formula & symmetry & case & functional & remark & result \\
\hline
wurtzite GaN & P63mc & In on Ga's site next to interstitial H, charge +1, atom: Ga with 4 N at 1.91 to 2.04 Å, 2.1 Å from the defect & PBEsol ΔSCF on r2SCAN geometries & such values missed their lab check, which had only other elements & Ga 2p core-level shift (CLS) referenced to the ideal bulk crystal 0.72 eV \\
In-Ga-O in the amorphous phase (In:Ga at. ratio 1:5) & - & Ga atom (neighbours O at 1.81, 1.89 and 1.89 Å; H at 1.59 Å; nearest metal Ga at 3.12 Å; 1.59 Å from the defect) at an O vacancy holding one H (charge +1; as H on metal; the missing O was bonded to 3 Ga; nearest metals Ga at 1.8 Å, Ga at 1.9 Å, Ga at 2.2 Å, Ga at 3.6 Å and Ga at 3.8 Å) & r2SCAN ΔSCF & not checked against measurements; a learned potential made the glass; without the cell's charged background, about 0.2 eV higher per unit of positive charge & ΔBE(Ga 2p) relative to the Ga mean in the defect-free film 0.22 eV \\
amorphous In-Ga oxide (In:Ga = 1:2) & - & Ga atom (neighbours O at 1.84, 1.90 and 1.94 Å; H at 1.53 Å; nearest metal Ga at 3.02 Å; 1.53 Å from the defect) at an O vacancy holding one H (charge -1; as H on metal; the missing O was bonded to 3 Ga; nearest metals Ga at 1.6 Å, In at 2.2 Å, Ga at 2.3 Å, Ga at 2.9 Å and Ga at 3.4 Å) & LAK ΔSCF on r2SCAN geometries & not checked against measurements; a learned potential made the glass; metals trap two of the electrons, and in HSE06 such forms are almost never as stable as charge +1; without the cell's charged background, about 0.2 eV higher per unit of positive charge & ΔBE(Ga 2p) relative to the Ga mean in the defect-free film -0.35 eV \\
SiO$_2$/GaN system (polar GaN orientations) & - & Ga atom (bonded to 2 N at 2.18 to 2.21 Å with an angle of 94°; 2.6 Å from the defect's centre; 0.2 Å into the GaN from the interface at the Ga face (0001) of GaN) at an N vacancy with added O (charge -1; 1.4 Å into the GaN from the interface at the Ga face (0001) of GaN) in a stack & HSE06 ΔSCF & atoms' shifts narrowly missed their lab check; one small model of the interface & Ga 2p core-level shift relative to the same atom in the defect-free structure -1.92 eV \\